TaW7 (Im-3m), Ta_W–W_Ta double antisite, charge: 0 | r2SCAN | energy to exchange two nearby atoms: 0.02 eV
Na4CP2O7·2H2O (P-4), C_O–O_C double antisite, charge: 0 | r²SCAN+rVV10 (remark: ends as another defect, in which an exchanged atom lies far from the site that it was given) | energy to exchange two nearby atoms: 2.92 eV